Computed values

r²SCAN+rVV10 run on polar orthorhombic (Pca21) ZrO2 with Gd on 6.25% of the cation sites and compensating vacancies on 1.56% of the O sites, (001) film at +2% biaxial strain, one quasi-random Zr30Gd2O63 cell, lowest unconstrained path found for polarization reversal in 32 formula units (remark: 4f levels left out) finished: V‡ per cation site = 35.45 Å^3, calculated energy gap (at the transition state) = 4.24 eV